Calculated properties

## 4H-silicon carbide (#186), substitutional fluorine on the carbon site, 4H polytype, hexagonal (h) C site, charge -1, F relaxed off the site, no free-carrier scattering, 1e20 defects/cm³, averaged over directions
r²SCAN + T-matrix and Boltzmann transport results
remark: this method missed its lab check on dopants that give free carriers; the defect's scattering is probably a little low
lattice thermal conductivity at 200 K: 278 W/(m K)
lattice thermal conductivity at 400 K: 121 W/(m K)
lattice thermal conductivity at 600 K: 83.6 W/(m K)